Simulation summary

## ideal β-cristobalite SiO₂, at 1.5 GPa
DFT-PBE results
remark: doubtful
harmonic average of the effective mass of holes over crystal directions: 1.577 m0

## Sc4AlGaN6 (C2/m)
DFT-PBE results
harmonic average of the effective mass of holes over crystal directions: 0.540 m0
polycrystalline shear modulus in the Voigt-Reuss-Hill approximation: 125.8 GPa
Young's modulus E in the Hill approximation: 313.4 GPa
VRH Poisson's ratio: 0.246
longitudinal sound velocity v_l (polycrystalline): 8.943 km s⁻¹

## YInN₂ (No. 166)
rev-vdW-DF2 results
harmonic average of the effective mass of holes over crystal directions: 0.431 m0

## Y₆AlN₇ (No. 12)
DFT-PBE results
harmonic average of the effective mass of holes over crystal directions: 0.396 m0

## Sr₂CaTi₃O₉ (No. 123), at 3 GPa
LAK results
remark: doubtful
harmonic average of the effective mass of holes over crystal directions: 1.156 m0

## SrAl₂TiO₆ (No. 123)
DFT-PBE results
harmonic average of the effective mass of holes over crystal directions: 0.637 m0

## InGa4ScN6 (Cm)
revPBE results
harmonic average of the effective mass of holes over crystal directions: 0.546 m0

## Pb₂HfTiO₆ (No. 123), at 6 GPa
DFT-PBEsol results
harmonic average of the effective mass of holes over crystal directions: 0.405 m0

## SnSi₅Ge₆ (No. 6)
GLLB-SC results
harmonic average of the effective mass of holes over crystal directions: 0.145 m0

## Cs₂RbGe₃I₉ (No. 164)
DFT-PBEsol results
harmonic average of the effective mass of holes over crystal directions: 0.061 m0

## rutile TiO₂, +2.25% shear strain between [100] and [001]
DFT (LDA) results
harmonic average of the effective mass of holes over crystal directions: 2.753 m0
total energy per atom referenced to zero strain: 2.024 meV per atom
shear component of the stress tensor: 2.858 GPa
measured: unstrained TiO2 (anatase, I41/amd): hole mass 0.8 m_e

## KAgCl₂ (No. 123)
vdW-DF results
remark: doubtful
harmonic average of the effective mass of holes over crystal directions: 1.013 m0

## Na2TiMoO6 (R3), -1.5% biaxial strain in the (0001) plane
DFT-PBEsol results
remark: doubtful
harmonic average of the effective mass of holes over crystal directions: 2.410 m0

## InGaAlN₃ (No. 44)
DFT-PBEsol results
harmonic average of the effective mass of holes over crystal directions: 0.358 m0

## ordered Na₀.₄Li₀.₆F (No. 139), +3% biaxial strain in the (001) plane
DFT-PBE results
remark: doubtful
harmonic average of the effective mass of holes over crystal directions: 3.768 m0

## ordered Sn₀.₂₅Si₀.₇₅O₂ (No. 65), on the lattice of SnGe3O8
GLLB-SC results
harmonic average of the effective mass of holes over crystal directions: 2.679 m0

## Na₂HgO₂ (No. 139)
PW91 results
remark: doubtful
harmonic average of the effective mass of holes over crystal directions: 1.943 m0

## vacancy-ordered double perovskite Rb₂SnBr₆
DFT-PBE results
remark: doubtful
harmonic average of the effective mass of holes over crystal directions: 1.325 m0

## BaSr2Hf3O9 (P4/mmm)
DFT-r2SCAN results
harmonic average of the effective mass of holes over crystal directions: 1.312 m0

## SrSnS3 (Pnma), +4.5% uniaxial strain along [100]
DFT-PBE results
harmonic average of the effective mass of holes over crystal directions: 0.853 m0

## Rb₃Sb₂Cl₉ (No. 150), on the lattice of Cs3Sb2Cl9
DFT-PBEsol results
harmonic average of the effective mass of holes over crystal directions: 0.829 m0

## ScGaSb₂ (No. 156)
rSCAN results
harmonic average of the effective mass of holes over crystal directions: 0.185 m0

## vacancy-ordered double perovskite Cs₂TiCl₆, at 6 GPa
PW91 results
remark: doubtful
harmonic average of the effective mass of holes over crystal directions: 1.514 m0

## HfSSe (No. 12)
optB86b-vdW results
harmonic average of the effective mass of holes over crystal directions: 0.273 m0

## Ta₂O₅ (No. 65)
DFT-PBE results
harmonic average of the effective mass of holes over crystal directions: 2.077 m0

## MgPb₃O₄ (No. 107), +2.25% biaxial strain in the (001) plane
DFT-PBE results
remark: doubtful
harmonic average of the effective mass of holes over crystal directions: 2.434 m0

## Ca2TiPtO6 (C2/m), +1% biaxial strain in the (010) plane
DFT-PBEsol results
remark: doubtful
harmonic average of the effective mass of holes over crystal directions: 2.880 m0

## ScNbO₄ (No. 115)
DFT-PBEsol results
harmonic average of the effective mass of holes over crystal directions: 1.252 m0

## Na₃InF₆ (No. 225)
WC results
remark: doubtful
harmonic average of the effective mass of holes over crystal directions: 3.362 m0

## Cs₂LiInCl₆ (No. 123), -0.8% biaxial strain in the (001) plane
DFT-PBEsol results
harmonic average of the effective mass of holes over crystal directions: 1.665 m0
total energy per atom referenced to zero strain: 0.942 meV per atom
average in-plane normal stress (+ tensile, − compressive): -0.517 GPa

## ZrTiCo₂Bi₂ (No. 115)
DFT-PBEsol results
harmonic average of the effective mass of holes over crystal directions: 1.149 m0
polycrystalline shear modulus in the Voigt-Reuss-Hill approximation: 62.25 GPa
Young's modulus E in the Hill approximation: 161.9 GPa
elastic constant C11: 218.4 GPa
elastic constant C12: 111.9 GPa

## MnReS₄ (No. 2), -2.25% uniaxial strain along [001]
PBE+D3(BJ) results
remark: doubtful
harmonic average of the effective mass of holes over crystal directions: 1.435 m0